{"compound": "substrate-free HfO2 film 8 cation layers thick, cut parallel to the (011) plane of the monoclinic P21/c crystal", "system": "F substituted for O at 2 F per O, 1 O replaced per 37 Å² on each face", "method": "r²SCAN+rVV10", "remark": "not checked against measurements", "cation Bader charge averaged over cation layer 1 on both sides (layer 1 = outermost) [e]": 2.66, "cation Bader charge averaged over cation layer 2 on both sides (layer 1 = outermost) [e]": 2.66, "cation Bader charge averaged over cation layer 3 on both sides (layer 1 = outermost) [e]": 2.65, "cation Bader charge averaged over cation layer 4 on both sides (layer 1 = outermost) [e]": 2.65}
{"compound": "slab model of the orthorhombic Pca21 Hf0.5Zr0.5O2 (001) surface (free-standing, 6 cation layers)", "system": "1×2 slab, polar along c, layer-by-layer Hf/Zr ordering, each 53 Å² cell carrying 1 added F⁻ on its positive face and 1 F in place of O on its negative face", "method": "r²SCAN+rVV10", "remark": "not checked against measurements", "average Bader charge per cation in cation layer 1 from the P+ surface [e]": 2.62, "average Bader charge per cation in cation layer 2 from the P+ surface [e]": 2.66, "average Bader charge per cation in cation layer 3 from the P+ surface [e]": 2.66, "average Bader charge per cation in cation layer 4 from the P+ surface [e]": 2.67, "average Bader charge per cation in cation layer 5 from the P+ surface [e]": 2.67, "average Bader charge per cation in cation layer 6 from the P+ surface [e]": 2.61}
{"compound": "slab model of the orthorhombic Pca21 ZrO2 (011) surface (free-standing, 8 cation layers)", "system": "polar c axis, OH⁻ groups added to the positive face and H⁺ ions to the negative face, 1 of each per 38 Å² surface cell", "method": "r²SCAN+rVV10", "remark": "not checked against measurements", "average Bader charge per cation in cation layer 1 from the P+ surface [e]": 2.63, "average Bader charge per cation in cation layer 2 from the P+ surface [e]": 2.66, "average Bader charge per cation in cation layer 3 from the P+ surface [e]": 2.68, "average Bader charge per cation in cation layer 4 from the P+ surface [e]": 2.67, "average Bader charge per cation in cation layer 5 from the P+ surface [e]": 2.68, "average Bader charge per cation in cation layer 6 from the P+ surface [e]": 2.68}